Computed values

PBEsol run on zinc silicate phase II, Mo incorporated on the Si sublattice, 1 of 6 replaced (remark: doubtful: the moment doesn't fit the electron count, so bands are partly filled on this k-mesh) finished: net spin magnetization integrated over the cell = 1.778 μ_B, highest spin moment of any atom = 0.927 μ_B
WC run on Be₃CdZn₂Te₆ (space group P3m1), Br incorporated on the Te sublattice (site 2 of 6), 1 of 24 replaced (remark: doubtful) finished: net spin magnetization integrated over the cell = 0.484 μ_B, highest spin moment of any atom = 0.026 μ_B
AM05 run on Li2TiO3 (space group C2/c), neutral Li vacancy (site 2 of 2), 36-atom cell (remark: doubtful) finished: net spin magnetization integrated over the cell = 0.246 μ_B, highest spin moment of any atom = 0.027 μ_B
SOGGA11 run on Ga₅AlN₆ (space group Pmm2), Hg incorporated on the Ga sublattice (site 1 of 3), 1 of 20 replaced (remark: doubtful: the moment doesn't fit the electron count, so bands are partly filled on this k-mesh) finished: net spin magnetization integrated over the cell = 0.715 μ_B, highest spin moment of any atom = 0.120 μ_B
TM run on strontium orthostannate (Sr₂SnO₄) (space group P4₂/ncm), Bi incorporated on the Sn sublattice, 1 of 4 replaced (remark: doubtful) finished: net spin magnetization integrated over the cell = 0.375 μ_B, highest spin moment of any atom = 0.074 μ_B
mBEEF run on NaFeSO₄F (space group P1̄), Se incorporated on the O sublattice (site 4 of 4), 1 of 16 replaced finished: net spin magnetization integrated over the cell = 0.000 μ_B, highest spin moment of any atom = 3.697 μ_B
r²SCAN run on hcp nickel (space group P6₃/mmc), substitutional Si atom, 1 of 36 replaced (remark: doubtful) finished: net spin magnetization integrated over the cell = 22.29 μ_B
HSE06 run on ScIn₃S₆ (space group P2₁/m), neutral vacant In site (site 2 of 3), 40 atoms per supercell (remark: doubtful) finished: net spin magnetization integrated over the cell = 0.000 μ_B, highest spin moment of any atom = 0.000 μ_B
AM05+U run on RbCu₂VS₄ (space group Ama2), P incorporated on the S sublattice (next to 2 Cu and 1 V), 1 of 16 replaced finished: net spin magnetization integrated over the cell = 0.995 μ_B
PBEsol run on Cs4RbCuO2Se (space group P4/mmm), N substituting for O, 1 in 8 finished: net spin magnetization integrated over the cell = 1 μ_B, highest spin moment of any atom = 0.396 μ_B
LAK run on La₄MnOS₆ (space group P6₃mc), neutral vacant S site (3-fold site), 24 atoms per supercell (remark: not the ground state) finished: net spin magnetization integrated over the cell = 10 μ_B, highest spin moment of any atom = 4.377 μ_B
HSE06 run on Ba3Fe3Si2TaO14 (space group P321), neutral Si vacancy, 46-atom cell (remark: not the ground state) finished: net spin magnetization integrated over the cell = 28 μ_B, highest spin moment of any atom = 4.006 μ_B
revPBE0 run on InGa₅N₃As₃ (space group P3m1), C incorporated on the N sublattice (site 1 of 3), 1 of 12 replaced (remark: doubtful) finished: net spin magnetization integrated over the cell = 0.500 μ_B, highest spin moment of any atom = 0.071 μ_B
r²SCAN run on MgMnC₂O₆ (space group R3̄), neutral vacant C site, 40 atoms per supercell finished: net spin magnetization integrated over the cell = 16 μ_B, highest spin moment of any atom = 4.341 μ_B
PBEsol run on MgZnSe₂ (space group Pmc2₁), P incorporated on the Se sublattice (site 2 of 2), 1 of 16 replaced finished: net spin magnetization integrated over the cell = 0.933 μ_B, highest spin moment of any atom = 0.295 μ_B
rVV10 run on In₃Al₃N₅P (space group Cm), Ge incorporated on the Al sublattice (site 2 of 3), 1 of 9 replaced (remark: doubtful) finished: net spin magnetization integrated over the cell = 0.333 μ_B, highest spin moment of any atom = 0.086 μ_B
r²SCAN+D3(BJ) run on VSn4S3Se7 (space group P3m1), In substituting for Sn (site 2 of 4), 1 in 12 (remark: doubtful: the cells may differ in a second way, such as a distortion that only some of them made, so their differences needn't come from the stated change) finished: net spin magnetization integrated over the cell = 3.251 μ_B
r²SCAN+rVV10 run on TiMnO₄ (space group P2₁/c), P incorporated on the O sublattice (next to 1 Mn and 2 Ti), 1 of 24 replaced finished: net spin magnetization integrated over the cell = 1 μ_B, highest spin moment of any atom = 3.358 μ_B
r²SCAN run on scheelite lutetium orthovanadate, Ta incorporated on the Lu sublattice, 1 of 4 replaced finished: net spin magnetization integrated over the cell = 2 μ_B, highest spin moment of any atom = 0.686 μ_B
LDA run on Ca₄O₃F₂ (space group C2/m), Cl incorporated on the O sublattice (6-fold site), 1 of 9 replaced (remark: doubtful) finished: net spin magnetization integrated over the cell = 0.103 μ_B, highest spin moment of any atom = 0.004 μ_B
rVV10 run on CaInCl₃ (space group Cmcm), Pb incorporated on the In sublattice, 1 of 6 replaced finished: net spin magnetization integrated over the cell = 1 μ_B, highest spin moment of any atom = 0.341 μ_B
PBEsol run on orthorhombic calcium titanate (space group Pnma), Ag incorporated on the Ti sublattice, 1 of 8 replaced (remark: doubtful) finished: net spin magnetization integrated over the cell = 0.110 μ_B, highest spin moment of any atom = 0.036 μ_B
r²SCAN+D3(BJ) run on pentavanadium octasulfide (V₅S₈) (space group C2/m), Rh incorporated on the S sublattice (site 1 of 3), 1 of 16 replaced (remark: doubtful: the run may have ended in a false, metastable or unconverged electronic or spin state) finished: net spin magnetization integrated over the cell = 17 μ_B, highest spin moment of any atom = 1.952 μ_B
PBEsol run on kagome-staircase nickel orthovanadate, Ir incorporated on the vanadium sublattice, 1 of 4 replaced finished: net spin magnetization integrated over the cell = 9.925 μ_B, highest spin moment of any atom = 1.366 μ_B